Calculated properties

formula; system; functional; remark; isotropic ¹¹⁹Sn hyperfine coupling constant A_iso [MHz]; anisotropic ¹¹⁹Sn hyperfine coupling constant b (A∥ = a + 2b) [MHz]
rutile SnO2; ruthenium on the tin site, charge 0, spin 1, about D2h symmetry, nucleus: Sn with 6 O at 2.06 to 2.07 Å, 3.19 Å from the atom with the most spin, mean of 2 alike; HSE06; the isotropic part lacks core polarization; 64.0; 0.97